Relaxed structures from a DFT study of the aqueous oxidation of the Si-C bond of SiF3-CH2SiH3 (a cluster model of SiC or SiCO) by H2O2; 3 further explicit waters, multistep oxidation

They can include metastable forms and fragments. Learned potentials proposed many of the starting structures.

The reactants' complex (1 C, 3 F, 13 H, 5 O and 2 Si atoms, singlet), relaxed in B3LYP-D4 in a continuum of water:
24
pbc="F F F"
F -2.497 0.537 1.882
Si -1.989 -0.889 1.373
F -2.956 -1.356 0.188
F -2.398 -1.875 2.577
C -0.212 -1.042 1.04
Si 0.353 -2.54 0.047
O -1.777 0.987 -0.892
O -1.538 2.387 -0.642
O 0.356 0.474 -2.444
O 0.588 2.382 1.032
O 2.355 0.939 -0.57
H 0.301 -1.063 2.018
H 0.127 -0.142 0.508
H -0.05 -3.797 0.724
H 1.831 -2.505 -0.076
H -0.247 -2.514 -1.309
H -1.03 0.746 -1.509
H -0.785 2.381 0.013
H 0.401 -0.441 -2.759
H 1.114 0.572 -1.822
H 0.925 3.282 1.16
H 1.283 1.919 0.51
H 3.132 1.411 -0.911
H 2.713 0.147 -0.138

The products' complex (1 C, 3 F, 13 H, 5 O and 2 Si atoms, singlet), relaxed in B3LYP-D4 in a continuum of water:
24
pbc="F F F"
F 1.172 1.948 0.325
Si 1.091 1.195 -1.184
F 1.064 0.465 -2.721
F 1.579 2.597 -1.892
C -1.498 0.265 -1.768
Si -1.5 -1.599 -1.435
O -0.547 0.952 -0.935
O -0.292 -0.796 2.655
O -1.519 1.056 1.534
O 2.234 0.082 -0.652
O 2.062 -0.959 1.808
H -2.492 0.679 -1.534
H -1.304 0.467 -2.832
H -0.163 -2.181 -1.706
H -2.509 -2.253 -2.31
H -1.848 -1.857 -0.015
H -1.127 1.108 0.615
H -0.808 0.02 2.2
H -0.271 -0.646 3.617
H -1.332 1.912 1.95
H 2.152 -0.553 0.902
H 2.469 -0.59 -1.308
H 0.704 -0.836 2.309
H 2.684 -0.476 2.375

An intermediate (1 C, 3 F, 13 H, 5 O and 2 Si atoms, singlet), relaxed in B3LYP-D4 in a continuum of water:
24
pbc="F F F"
F 2.925 0.059 1.762
Si 1.836 0.691 0.713
F 2.935 1.915 0.3
F 1.968 0.072 -0.812
C 0.477 1.889 1.155
Si -0.518 2.496 -0.314
O 1.174 -2.012 0.928
O 0.686 -0.671 1.146
O -1.776 -0.861 1.154
O -2.236 -1.557 -1.215
O 0.377 -2.063 -1.719
H 0.932 2.778 1.622
H -0.233 1.458 1.877
H 0.349 3.205 -1.29
H -1.174 1.367 -1.021
H -1.58 3.438 0.128
H 0.903 -2.185 -0.008
H -2.551 -0.804 -1.74
H -2.031 -1.579 1.759
H -0.71 -0.759 1.181
H -2.026 -1.152 0.176
H -1.315 -1.74 -1.534
H 0.676 -2.719 -2.368
H 0.913 -1.266 -1.879

An intermediate (1 C, 3 F, 13 H, 5 O and 2 Si atoms, singlet), relaxed in B3LYP-D4 in a continuum of water:
24
pbc="F F F"
F 0.842 -0.685 -2.473
Si 1.296 -0.505 -0.851
F 1.628 -0.584 0.846
F 2.604 -1.459 -1.103
C 1.425 1.346 -0.922
Si -0.209 2.24 -0.716
O -0.353 0.672 3.188
O 1.047 0.92 2.982
O -1.098 -1.652 1.877
O -2.107 -1.856 -2.059
O -0.21 -1.272 -0.446
H 2.108 1.72 -0.144
H 1.826 1.646 -1.905
H -0.816 1.958 0.611
H -1.182 1.818 -1.757
H -0.022 3.71 -0.827
H -0.782 1.393 2.689
H 1.253 0.376 2.183
H -0.841 -0.866 2.416
H -0.68 -2.413 2.311
H -1.845 -2.491 -2.746
H -2.415 -1.074 -2.546
H -0.93 -1.498 -1.138
H -0.541 -1.443 0.529
